According to HSE06, an atomically thin sheet of Sn2PtSe6 [P-31m] (2L) has an electron affinity of 4.5 eV.
According to r2SCAN+D3(BJ), a (110)-oriented Ba2Pt3 surface [Cmce] (slab thickness = 4.9 Å) has an electron affinity of 2.6 eV.